DFT results

Ta(CH3)(NH2)Cl2 adsorbed on the N-terminated (10-11) surface of ε-TaN by rev-vdW-DF2 (remark: some starts fell apart, so it may be short-lived) => d(Ta–C) in the adsorbate 2.23 Å, d(C–H) in the adsorbate 1.15 Å, longest Ta-Cl bond length in the adsorbate 2.56 Å, d(Ta–N) in the adsorbate 2.71 Å